DFT results

## EuBe2As2 (P-3m1)
r²SCAN+rVV10 results
atomic volume: 18.2 Å³ per atom